Computed values

crystal & symmetry & theory & result \\
\hline
BaGaAlS4 & P4/nbm & r2SCAN+rVV10 & nearest neighbours (Al–S) 2.26 Å; nearest neighbours (Ga–S) 2.29 Å; nearest neighbours (Ba–S) 3.26 Å \\
P2TeO6F2 & P-3 & r2SCAN+rVV10 & nearest neighbours (P–O) 1.52 Å; nearest neighbours (P–F) 1.54 Å; nearest neighbours (Te–O) 2.15 Å \\
Cu2InBS4 & I-4, tetragonal & DFT (r2SCAN) & nearest neighbours (B–S) 1.95 Å; nearest neighbours (Cu–S) 2.28 Å; nearest neighbours (In–S) 2.47 Å \\
Sr3MgSiN4 & Pnna, orthorhombic & DFT (r2SCAN) & nearest neighbours (Si–N) 1.78 Å; nearest neighbours (Mg–N) 2.07 Å; nearest neighbours (Sr–N) 2.57 Å \\
C12A7 electride (Ca6Al7O16) & - & DFT (r2SCAN) & nearest neighbours (Al–O) 1.73 Å; nearest neighbours (Ca–O) 2.37 Å \\
Ni2Co3O8 & P-1 & r2SCAN+U & nearest neighbours (Co–O) 1.79 Å; nearest neighbours (Ni–O) 1.93 Å \\
BaAsF & Cmcm, orthorhombic & r2SCAN+rVV10 & nearest neighbours (As–As) 2.48 Å; nearest neighbours (Ba–F) 2.64 Å \\
NaNbO3 & R3c & DFT (r2SCAN) & nearest neighbours (Nb–O) 1.89 Å; nearest neighbours (Na–O) 2.39 Å \\
γ-ZrH & - & DFT (r2SCAN) & nearest neighbours (Zr–H) 2.04 Å \\
KCuSe & P63/mmc, hexagonal & DFT (r2SCAN) & nearest neighbours (Cu–Se) 2.40 Å; nearest neighbours (K–Cu) 3.40 Å \\
Sr2CoSbO6 & C2/m, monoclinic & r2SCAN+U & nearest neighbours (Co–O) 1.90 Å; nearest neighbours (Sb–O) 1.97 Å; nearest neighbours (Sr–O) 2.57 Å \\
KCd4P3 & R-3m & DFT (r2SCAN) & nearest neighbours (Cd–P) 2.56 Å; nearest neighbours (K–P) 3.37 Å \\
FeP2O7 & P21/m, monoclinic & r2SCAN+U & nearest neighbours (P–O) 1.50 Å; nearest neighbours (Fe–O) 1.98 Å \\
Sr4Hf3SnO12 & P-1 & DFT (r2SCAN) & nearest neighbours (Hf–O) 2.07 Å; nearest neighbours (Sn–O) 2.07 Å; nearest neighbours (Sr–O) 2.53 Å \\
V9Se8 & P1 & DFT (r2SCAN) & nearest neighbours (V–Se) 2.52 Å; nearest neighbours (V–V) 2.55 Å \\
NiPtSi2 & P21/m, monoclinic & DFT (r2SCAN) & nearest neighbours (Ni–Si) 2.27 Å; nearest neighbours (Pt–Si) 2.42 Å \\